Compound, Space group, Case, Method, Remark, Result
In3Al5P8, R3m, "S substituting for P (site 1 of 8), 1 in 24", HSE06, doubtful: it includes the strain energy of another functional's geometry, substitutional energy 0.55 eV
In4Ga3Te6Se, P-1, "neutral In interstitial, 28-atom cell", LDA, -, DOS near E_F (about ±0.4 eV) 0.426 states/eV per atom
RbLaTl₂Br₆, "R3, #146", "cesium-for-rubidium substitution, substitution level 1/4", r2SCAN, -, "a-axis length 8.338 Å; c-axis length 21.16 Å; ⟨d_NN⟩ (dopant site, 6-fold coordination) 3.570 Å; relative change in mean atomic volume 0.986 %"
Nb₂AgF₁₂, "P1̄, #2", -, r2SCAN, -, DOS near E_F (about ±0.4 eV) 0.192 states/eV per atom